Calculated properties

Crystal  Symmetry  Theory  Result
Nb2CrMn3  R-3m  DFT-r2SCAN  Im ε_inter at ħω = 3 eV 21; Im ε_inter at ħω = 5 eV 11
Sc6Al2N  Fm-3m  DFT-r2SCAN  Im ε_inter at ħω = 0.5 eV 63; Im ε_inter at ħω = 0.75 eV 27; Im ε_inter at ħω = 1 eV 9.4; Im ε_inter at ħω = 1.25 eV 23; Im ε_inter at ħω = 1.5 eV 27; Im ε_inter at ħω = 2 eV 13